* C [Fd-3m], substitutional La (LaC), uncharged, spin magnetic moment 1 μ_B: DFT (r2SCAN) (remark: rough, as its electronic state depends on the k-points; the force constants are rough) k_stretch(La–C) for the nearest C 23.6 eV/Å², bond-stretching force constant between lanthanum and each of its 2nd to 4th closest carbon atoms 22.1 eV/Å²